Within r2SCAN, HfO$_2$ [Pca2$_1$, #29] is found to have a magnetic moment per atom of 0.0 μB per atom. Within HSE06+D3, PbTeO3 [P41] is found to have an enthalpy of formation of -1.1 eV atom⁻¹. Within r2SCAN, interstitial B in keatite (SiO2) [P43212] is found to have a relaxation volume Ω$_{rel}$ of an interstitial boron atom of 11.7 Å3 and a ΔM$_{tot}$ of the cell on adding one B atom of 1 μ_B. Within HSE06, Ba$_3$P$_2$ [I$\bar{4}$2d, #122] is found to have a magnetic moment per atom of 0.0 μB per atom.